Simulation summary

- Ag3F2 (space group P63/mmc, hexagonal): r²SCAN density 8.28 g/cm³, energy above competing phases 5 meV/atom, cohesive energy 3.05 eV/atom, states at Fermi level 0.09 per eV per atom
- CaPdSn2O6 (space group Cmmm, orthorhombic): r²SCAN+rVV10 density 6.37 g/cm³, energy above competing phases 22 meV/atom, cohesive energy 5.06 eV/atom
- Ti2GaN (space group Cmcm): revTPSS density 5.94 g/cm³, states at Fermi level 0.60 per eV per atom; vs lab value: Ti2GaN (hexagonal, P63/mmc): density = 5.73 g/cm³ (from lattice parameters)
- PtGe3O8 (space group C2/m, monoclinic): PBEsol density 7.65 g/cm³, energy above competing phases 7 meV/atom
- LaMgCo4 (space group F-43m, cubic): r²SCAN density 7.25 g/cm³, energy above competing phases 147 meV/atom, cohesive energy 4.00 eV/atom, states at Fermi level 1.22 per eV per atom
- La3Cu3As4 (space group I-43d, cubic): r²SCAN density 7.14 g/cm³, energy above competing phases 106 meV/atom, cohesive energy 4.52 eV/atom
- Y2Mg3Pb3 (space group P63/mcm, hexagonal): r²SCAN density 6.47 g/cm³, cohesive energy 3.13 eV/atom, states at Fermi level 0.15 per eV per atom
- Nd2Ni2In (space group P4/mbm): r²SCAN density 8.04 g/cm³, energy above competing phases 25 meV/atom, states at Fermi level 0.64 per eV per atom
- ordered Hf0.5Ti0.5Rh (space group I4/mmm, tetragonal): r²SCAN density 11.22 g/cm³, energy above competing phases 83 meV/atom, cohesive energy 6.29 eV/atom, states at Fermi level 1.20 per eV per atom
- ScVGe (space group P4/nmm, tetragonal): r²SCAN density 5.48 g/cm³, energy above competing phases -7 meV/atom, cohesive energy 4.88 eV/atom, states at Fermi level 0.48 per eV per atom
- PdAg4Au7 (space group P3m1): r²SCAN density 15.42 g/cm³, energy above competing phases 14 meV/atom, cohesive energy 3.37 eV/atom, states at Fermi level 0.28 per eV per atom
- Sc2ZrC2 (space group R-3m, rhombohedral): r²SCAN+rVV10 density 4.22 g/cm³, cohesive energy 6.72 eV/atom, states at Fermi level 0.412 per eV per atom